DFT results

1. amorphous HfO2 with 6.7 OH per nm², reaction [C5H7O2]* + HfCpCl3 → Cl* + [C5H7O2]Hf(C5H5)Cl2* (HfCpCl3 = trichloro(cyclopentadienyl)hafnium) at a full inhibitor layer of acetylacetone (enol) (bound by Hacac + OH* → C5H7O2* + H2O; 3.3 per nm²), less one molecule per cell,, 1.19 nm² cell, gas at 10 Pa: transition-state theory on rev-vdW-DF2//r²SCAN+rVV10 (remark: not checked against measurements; a higher saddle may lie on the way; an unconfirmed saddle; in the adsorbed product the ligand only bridges to the surface; one patch of a glass that a learned potential made; the product can fall back, so it assumes a further step that takes 1 s; with estimated vibrations) log10 of the net rate per site in s⁻¹, ignoring competing reactions (150 °C) -11.2, log10 of the net rate per site in s⁻¹, ignoring competing reactions (250 °C) -11.9, log10 of the net rate per site in s⁻¹, ignoring competing reactions (350 °C) -12.4